DFT results

Calculations on Ga4Ba2SeS3Te4 (space group #6) with r2SCAN yield a frequency of the highest optical mode at Γ in the computed cell of 352.6 cm^-1 and an alloy formation enthalpy from the Cccm parent compounds BaGa2Se2Te2 and BaGa2S2Te2 of -0.072 meV per atom.

With WC, we obtain for PbS2 (space group #58) a frequency of the highest optical mode at Γ in the computed cell of 474.9 cm^-1.

Calculations on InMgIBrCl (space group #47) with HSE06 yield a frequency of the highest optical mode at Γ in the computed cell of 313.9 cm^-1.

With r2SCAN, we obtain for rock-salt SrTe a frequency of the highest optical mode at Γ in the computed cell of 125.0 cm^-1.

Calculations on tetragonal MoSrO4 with r2SCAN yield a frequency of the highest optical mode at Γ in the computed cell of 897.3 cm^-1.

Calculations on CdZnTe2 (space group #31) with SOGGA11 yield a frequency of the highest optical mode at Γ in the computed cell of 177.2 cm^-1 and an alloy formation enthalpy from the P42/mnm parent compounds ZnTe and CdTe of 18.63 meV per atom.

Calculations on AlY2N (space group #12) with PET-OMat-S (machine-learned potential) yield a frequency of the highest optical mode at Γ in the computed cell of 401.6 cm^-1.

Calculations on Sc2CCl2 (space group #166) with r2SCAN+D3(BJ) yield a frequency of the highest optical mode at Γ in the computed cell of 609.0 cm^-1.

Calculations on Sn7InNi4 (space group #215) with PBEsol yield a frequency of the highest optical mode at Γ in the computed cell of 191.0 cm^-1.

Calculations on c-BN with r2SCAN yield a frequency of the highest optical mode at Γ in the computed cell of 1170 cm^-1.

Calculations on GaAlZnO4 (space group #74) with r2SCAN yield a frequency of the highest optical mode at Γ in the computed cell of 741.6 cm^-1 and an alloy formation enthalpy from the Fd-3m parent compounds ZnGa2O4 and ZnAl2O4 of 7.420 meV per atom.

Calculations on GaKCsCl5 (space group #44) with PET-OMat-S (machine-learned potential) yield a frequency of the highest optical mode at Γ in the computed cell of 330.7 cm^-1.

Calculations on Hg2BeTeSe2 (space group #36) with HSE06 yield a frequency of the highest optical mode at Γ in the computed cell of 495.7 cm^-1 and an alloy formation enthalpy from the Cmc21 parent compounds BeHg2Te3 and BeHg2Se3 of 14.01 meV per atom.

Calculations on GeCl2 (space group #62) with HSE06+D3 yield a frequency of the highest optical mode at Γ in the computed cell of 456.8 cm^-1.

With r2SCAN, we obtain for Na4KRbH6 (space group #12) a frequency of the highest optical mode at Γ in the computed cell of 938.1 cm^-1 and an alloy formation enthalpy from the Immm parent compounds KNa2H3 and RbNa2H3 of 1.570 meV per atom.

With PET-MAD-S 1.6 (machine-learned potential), we obtain for PbNa2GeTeSe3 (space group #8) a frequency of the highest optical mode at Γ in the computed cell of 266.1 cm^-1 and an alloy formation enthalpy from the Cm parent compounds Na2PbGeSe4 and Na2PbGeTe4 of 0.431 meV per atom.